cesium manganese tribromide(10-10) slab (P63/mmc, #194), 13.1 Å film
functional: HISS
remark: not the ground state
maximum spin magnetic moment on a single atom: 4.685 μ_B

GeSi12C3 (P1), neutral Si vacancy (site 4 of 12), 32-atom cell
functional: DFT-HSE06
density of states within about 0.4 eV of the Fermi energy: 0.125 states/eV per atom